First-principles data

Calculations on an O atom (bonded to N) of intact adsorbed N2O on bare a-InGaZnO4 (coverage = 0.86/nm2) with r²SCAN ΔSCF on r²SCAN+rVV10 geometries (remark: not checked against measurements; one small patch, and a learned potential made the glass; less sure, as electrons probably drifted into a level that the hole pulls down) yield a core-level O 1s binding-energy shift (relative to O bonded to N in gaseous N2O) of -0.25 eV and a final-state (screening) part of the O 1s shift (relative to O bonded to N in gaseous N2O) of -2.05 eV.